{"compound": "monoclinic HfO2", "system": "yttrium replacing hafnium complexed with copper in an interstitial position, charge +1, spin 1/2, about C1 symmetry, nucleus: Hf with 7 O at 2.05 to 2.20 Å and 1 Cu at 2.55 Å, 2.55 Å from the atom with the most spin", "method": "r²SCAN on HSE06 geometries", "local spin population from Voronoi analysis [electrons]": -0.005}